Simulation summary

Mg14NbBi (P-6m2), neutral Mg vacancy (next to 10 Mg and 2 Nb), 48-atom cell, from the pure elements / r²SCAN+SOC (remark: doubtful: it includes the strain energy of another functional's geometry) / defect formation enthalpy ΔH_f: 1.4 eV
Sr₇Ba₂ (P3̄m1), neutral Ba vacancy defect, Ba-rich case, periodic cell with 36 atoms / DFT-LDA (remark: doubtful: it includes the strain energy of another functional's geometry) / defect formation enthalpy ΔH_f: 2.0 eV